We ran HSE06 on YAG (Y3Al5O12) (Ia-3d) and found that its ion-clamped dielectric constant is 3.30, its real part of the refractive index is 1.82, its birefringence magnitude is 0.000, its below-bandgap Fresnel reflectance is 0.084 and its electronic dipole polarizability is 22.4 Å³ per formula unit. In the lab, Y3Al5O12 (Ia-3d) shows an electronic permittivity of 3.5 (garnet) and a refractive index of 1.833 (garnet, single crystal, at 589 nm).
We ran HSE06 on BaSn2Te3 (P-3m1) and found that its ion-clamped dielectric constant is 14.1, its real part of the refractive index is 3.76, its birefringence magnitude is 0.585, its below-bandgap Fresnel reflectance is 0.336 and its electronic dipole polarizability is 41.5 Å³ per formula unit.
When Ba3LaRhO6 (R-3c) is calculated with r2SCAN, the ion-clamped dielectric constant is 4.79, the ionic permittivity is 12.4, the real part of the refractive index is 2.19, the birefringence magnitude is 0.144, the below-bandgap Fresnel reflectance is 0.139 and the electronic dipole polarizability is 24.6 Å³ per formula unit.
When LaBi3Ti3O12 (Pc) is calculated with r2SCAN, the ion-clamped dielectric constant is 5.99, the ionic permittivity is 81.2, the real part of the refractive index is 2.45, the birefringence magnitude is 0.088, the below-bandgap Fresnel reflectance is 0.176 and the electronic dipole polarizability is 36.4 Å³ per formula unit.
We ran r2SCAN on HP3-SiS2 and found that its ion-clamped dielectric constant is 4.85, its ionic permittivity is 2.22, its real part of the refractive index is 2.20, its birefringence magnitude is 0.025, its below-bandgap Fresnel reflectance is 0.141 and its electronic dipole polarizability is 8.99 Å³ per formula unit.
When Ho3CuSiS7 (P63) is calculated with HSE06, the ion-clamped dielectric constant is 6.53, the real part of the refractive index is 2.56, the birefringence magnitude is 0.046, the below-bandgap Fresnel reflectance is 0.191 and the electronic dipole polarizability is 36.7 Å³ per formula unit.
When TbTaO4 (C2/c) is calculated with HSE06, the ion-clamped dielectric constant is 4.10, the real part of the refractive index is 2.02, the birefringence magnitude is 0.107, the below-bandgap Fresnel reflectance is 0.115 and the electronic dipole polarizability is 9.00 Å³ per formula unit.
When beta-K2SO4-type Cs2SeO4 (Pnma) is calculated with HSE06, the ion-clamped dielectric constant is 2.51, the real part of the refractive index is 1.58, the birefringence magnitude is 0.003, the below-bandgap Fresnel reflectance is 0.051 and the electronic dipole polarizability is 12.2 Å³ per formula unit. Experiment gives Cs2SeO4 (Pnma) a refractive index of 1.59 (at 589 nm).
When tetragonal spinel LiZnNbO4 is calculated with HSE06, the ion-clamped dielectric constant is 3.93, the real part of the refractive index is 1.98, the birefringence magnitude is 0.034, the below-bandgap Fresnel reflectance is 0.109 and the electronic dipole polarizability is 9.10 Å³ per formula unit.
When Cs2Te2 (Pbam) is calculated with r2SCAN and r2SCAN+rVV10, the ion-clamped dielectric constant is 5.03, the ionic permittivity is 2.94, the real part of the refractive index is 2.24, the birefringence magnitude is 0.405, the below-bandgap Fresnel reflectance is 0.147 and the electronic dipole polarizability is 24.0 Å³ per formula unit.
We ran HSE06 on ThOSe (P4/nmm) and found that its ion-clamped dielectric constant is 7.12, its real part of the refractive index is 2.67, its birefringence magnitude is 0.117, its below-bandgap Fresnel reflectance is 0.207 and its electronic dipole polarizability is 9.24 Å³ per formula unit.
When LaBi2O4F (P4/mmm) is calculated with r2SCAN (remark: has imaginary modes), the ion-clamped dielectric constant is 4.89, the real part of the refractive index is 2.21, the birefringence magnitude is 0.058, the below-bandgap Fresnel reflectance is 0.142, the electronic dipole polarizability is 17.9 Å³ per formula unit and the highest infrared-active longitudinal optical mode frequency is 539 1/cm.
We ran HSE06 on BiTa7O19 (P6322) and found that its ion-clamped dielectric constant is 5.02, its real part of the refractive index is 2.24, its birefringence magnitude is 0.039, its below-bandgap Fresnel reflectance is 0.146 and its electronic dipole polarizability is 46.3 Å³ per formula unit.
When Sr2NbVO6 (C2/m) is calculated with r2SCAN+U and HSE06, the ion-clamped dielectric constant is 4.97, the ionic permittivity is 23.4, the real part of the refractive index is 2.23, the birefringence magnitude is 0.026, the below-bandgap Fresnel reflectance is 0.145 and the electronic dipole polarizability is 16.9 Å³ per formula unit.
When Sr5Ca3Te8 (R-3m) is calculated with HSE06, the ion-clamped dielectric constant is 5.46, the real part of the refractive index is 2.34, the birefringence magnitude is 0.002, the below-bandgap Fresnel reflectance is 0.160 and the electronic dipole polarizability is 80.2 Å³ per formula unit.
When SrTaO2N (Cc) is calculated with r2SCAN, the ion-clamped dielectric constant is 6.08, the ionic permittivity is 60.0, the real part of the refractive index is 2.47, the birefringence magnitude is 0.359, the below-bandgap Fresnel reflectance is 0.179 and the electronic dipole polarizability is 9.88 Å³ per formula unit.